First-principles data

formula & space group & system & theory & remark & result \\
\hline
c-Si & - & Al$_\text{Si}$–Zn$_\text{Si}$, charge 0, spin 1/2, about Cs symmetry, nucleus: Si with 1 Zn at 2.32 Å and 3 Si at 2.33 to 2.36 Å, 4.06 Å from the atom with the most spin & DD-PBE0 on HSE06 geometries & the cell is far too small for this state & spin-up minus spin-down electron count in the atom's Voronoi cell 0.004 electrons \\
4H-SiC & - & F$_\text{C}$ defect, 4H polytype, charge +2, spin 1/2, on the quasi-cubic site of C, about Cs symmetry, nucleus: Si with 4 C at 1.87 to 1.91 Å, 2.88 Å from the atom with the most spin, mean of 2 alike & hybrid DFT (HSE06) & this charge is never the stable one & spin-up minus spin-down electron count in the atom's Voronoi cell 0.016 electrons; integrated s spin density inside the atomic PAW sphere 0.003 electrons; site-projected net spin of p character (PAW sphere) 0.003 electrons; d-projected spin magnetization within the atom's PAW sphere 0.003 electrons \\
monoclinic HfO$_2$ & P2$_1$/c, monoclinic & N$_\text{O}$–N$_\text{O}$, charge -1, spin 1/2, on the O site with 4 Hf at a mean 2.20 Å and the O site with 4 Hf at a mean 2.20 Å, about Ci symmetry, nucleus: Hf with 6 O at 2.04 to 2.26 Å and 1 N at 2.17 Å, 2.17 Å from the atom with the most spin, mean of 2 alike & PBEsol on HSE06 geometries & this charge is never the stable one & spin-up minus spin-down electron count in the atom's Voronoi cell 0.011 electrons \\